With r2SCAN, we obtain for CaTaRh intermetallic (space group #129) a reflectance (450 nm) of 36 %, a reflectance (550 nm) of 47 %, a reflectance (633 nm) of 48 % and a reflectance (650 nm) of 47 %.
With r2SCAN+U, we obtain for YPu₃O₈ (yttrium plutonium oxide) (space group #166) a reflectance (450 nm) of 18 %, a reflectance (550 nm) of 21 %, a reflectance (633 nm) of 19 % and a reflectance (650 nm) of 18 %.
With r2SCAN+rVV10, we obtain for Rb₂Pd₃P₂ (rubidium palladium phosphide) (space group #5) a reflectance (450 nm) of 29 %, a reflectance (550 nm) of 28 %, a reflectance (633 nm) of 41 % and a reflectance (650 nm) of 41 %.
With r2SCAN, we obtain for Ho2In (space group P63/mmc) a reflectance (450 nm) of 43 %, a reflectance (550 nm) of 47 %, a reflectance (633 nm) of 51 % and a reflectance (650 nm) of 52 %.
Calculations on Mg₅Rh₆P (magnesium rhodium phosphide) (space group #71) with r2SCAN yield a reflectance (450 nm) of 50 %, a reflectance (550 nm) of 54 %, a reflectance (633 nm) of 58 % and a reflectance (650 nm) of 59 %.
Calculations on Ti₂RuCu intermetallic (space group #123) with r2SCAN yield a reflectance (450 nm) of 46 %, a reflectance (550 nm) of 48 %, a reflectance (633 nm) of 52 % and a reflectance (650 nm) of 53 %.
With r2SCAN, we obtain for Mg2NiIr3Si4 (space group P-4m2) a reflectance (450 nm) of 58 %, a reflectance (550 nm) of 59 %, a reflectance (633 nm) of 56 % and a reflectance (650 nm) of 57 %.
Calculations on RhPd₂AgIn₄ intermetallic (space group #166) with r2SCAN yield a reflectance (450 nm) of 44 %, a reflectance (550 nm) of 48 %, a reflectance (633 nm) of 55 % and a reflectance (650 nm) of 56 %.
With r2SCAN, we obtain for Y4Rh3Ir (space group P4/mmm) a reflectance (450 nm) of 32 %, a reflectance (550 nm) of 47 %, a reflectance (633 nm) of 59 % and a reflectance (650 nm) of 61 %.
With r2SCAN+rVV10, we obtain for BiP (bismuth phosphide) (space group #12) a reflectance (450 nm) of 51 %, a reflectance (550 nm) of 55 %, a reflectance (633 nm) of 58 % and a reflectance (650 nm) of 59 %.
With r2SCAN, we obtain for SrPt₄Si₄ (strontium platinum silicide) (space group #87) a reflectance (450 nm) of 48 %, a reflectance (550 nm) of 41 %, a reflectance (633 nm) of 37 % and a reflectance (650 nm) of 37 %.
With r2SCAN, we obtain for Ba₃Cu₂Sn₄ intermetallic (space group #12) a reflectance (450 nm) of 39 %, a reflectance (550 nm) of 35 %, a reflectance (633 nm) of 44 % and a reflectance (650 nm) of 45 %.
Calculations on Ba₂Ag₃Ga₄Sn intermetallic (space group #115) with r2SCAN yield a reflectance (450 nm) of 53 %, a reflectance (550 nm) of 55 %, a reflectance (633 nm) of 57 % and a reflectance (650 nm) of 58 %.
Calculations on ScTaFeRu (space group F-43m) with r2SCAN yield a reflectance (450 nm) of 53 %, a reflectance (550 nm) of 53 %, a reflectance (633 nm) of 51 % and a reflectance (650 nm) of 51 %.
Calculations on CoIrZnAl intermetallic (space group #216) with r2SCAN yield a reflectance (450 nm) of 51 %, a reflectance (550 nm) of 63 %, a reflectance (633 nm) of 63 % and a reflectance (650 nm) of 63 %.
Calculations on La₂Pt₂Cu intermetallic (space group #71) with r2SCAN yield a reflectance (450 nm) of 44 %, a reflectance (550 nm) of 46 %, a reflectance (633 nm) of 50 % and a reflectance (650 nm) of 51 %.
With r2SCAN, we obtain for Sc₆BS₅ (space group #12) a reflectance (450 nm) of 28 %, a reflectance (550 nm) of 28 %, a reflectance (633 nm) of 33 % and a reflectance (650 nm) of 33 %.
Calculations on La₄Cu₃O₄S₄ (space group #121) with r2SCAN yield a reflectance (450 nm) of 21 %, a reflectance (550 nm) of 18 %, a reflectance (633 nm) of 16 % and a reflectance (650 nm) of 17 %.
With r2SCAN, we obtain for Ta₃Ru intermetallic (space group #71) a reflectance (450 nm) of 61 %, a reflectance (550 nm) of 61 %, a reflectance (633 nm) of 61 % and a reflectance (650 nm) of 61 %.
With r2SCAN+rVV10, we obtain for La₂GeS (space group #141) a reflectance (450 nm) of 33 %, a reflectance (550 nm) of 30 %, a reflectance (633 nm) of 34 % and a reflectance (650 nm) of 35 %.
With r2SCAN, we obtain for NbMnRuSi (space group F-43m) a reflectance (450 nm) of 57 %, a reflectance (550 nm) of 58 %, a reflectance (633 nm) of 58 % and a reflectance (650 nm) of 58 %.
With r2SCAN, we obtain for Ca₂Au₄Al₃Sn intermetallic (space group #115) a reflectance (450 nm) of 54 %, a reflectance (550 nm) of 69 %, a reflectance (633 nm) of 68 % and a reflectance (650 nm) of 66 %.
Calculations on Fe₂AlSi (iron aluminum silicide) (space group #123) with r2SCAN yield a reflectance (450 nm) of 44 %, a reflectance (550 nm) of 49 %, a reflectance (633 nm) of 45 % and a reflectance (650 nm) of 44 %.
With r2SCAN, we obtain for CaIrAs (calcium iridium arsenide) (space group #198) a reflectance (450 nm) of 49 %, a reflectance (550 nm) of 56 %, a reflectance (633 nm) of 45 % and a reflectance (650 nm) of 44 %.
Calculations on BaScV₂O₈ (barium scandium vanadium oxide) (space group #164) with r2SCAN yield a reflectance (450 nm) of 10 %, a reflectance (550 nm) of 10 %, a reflectance (633 nm) of 9 % and a reflectance (650 nm) of 9 %.
Calculations on Mg6Rh5Au (space group Cmmm) with r2SCAN yield a reflectance (450 nm) of 54 %, a reflectance (550 nm) of 61 %, a reflectance (633 nm) of 64 % and a reflectance (650 nm) of 64 %.
Calculations on ordered Nb₃In₀.₇₅Ga₀.₂₅ (space group #47) with r2SCAN yield a reflectance (450 nm) of 56 %, a reflectance (550 nm) of 57 %, a reflectance (633 nm) of 61 % and a reflectance (650 nm) of 61 %.
Calculations on ZrMn₃Rh₄ intermetallic (space group #229) with r2SCAN yield a reflectance (450 nm) of 49 %, a reflectance (550 nm) of 52 %, a reflectance (633 nm) of 50 % and a reflectance (650 nm) of 51 %.
Calculations on Sc₅Mg₂Ir₂In intermetallic (space group #127) with r2SCAN yield a reflectance (450 nm) of 46 %, a reflectance (550 nm) of 49 %, a reflectance (633 nm) of 50 % and a reflectance (650 nm) of 50 %.
With r2SCAN, we obtain for TiCu₄Zn intermetallic (space group #47) a reflectance (450 nm) of 49 %, a reflectance (550 nm) of 60 %, a reflectance (633 nm) of 64 % and a reflectance (650 nm) of 65 %.
With r2SCAN, we obtain for Mg₄Ni₃Cu intermetallic (space group #123) a reflectance (450 nm) of 55 %, a reflectance (550 nm) of 54 %, a reflectance (633 nm) of 58 % and a reflectance (650 nm) of 59 %.
With r2SCAN, we obtain for YbAu₂Si₂ (ytterbium gold silicide) (space group #139) a reflectance (450 nm) of 49 %, a reflectance (550 nm) of 44 %, a reflectance (633 nm) of 42 % and a reflectance (650 nm) of 43 %.